SnGeO4 in Pmmm, orthorhombic was studied in BEEF-vdW (remark: doubtful: it includes the strain energy of another functional's geometry), where its heat of formation equals -1.54 eV/atom.